Relaxed structures from a DFT study of the gas-phase silylation CoCl2 + Si2H6 → Co(SiH3)Cl + SiH3Cl

They can include metastable forms and fragments. Learned potentials proposed many of the starting structures.

The reactants' complex (2 Cl, 1 Co, 6 H and 2 Si atoms, quartet), relaxed in ωB97X-D3(BJ):
11
pbc="F F F"
Co 0.438 -0.804 1.383
Cl 2.449 -0.673 0.556
Cl -0.823 -1.469 2.986
Si -0.081 1.425 -0.14
H -1.305 2.26 -0.197
H 0.061 1.086 1.339
H 1.126 2.166 -0.55
Si -0.393 -0.619 -1.231
H 0.649 -0.96 -2.217
H -0.361 -1.681 -0.137
H -1.761 -0.73 -1.792
